Formula	Symmetry	System	Theory	Ionisation energy [eV]
Ba3Rh(CN)3(0001)	#176	Ba3Rh(CN)3 termination above Ba3Rh(CN)3, from the bulk band edges	r²SCAN	2.4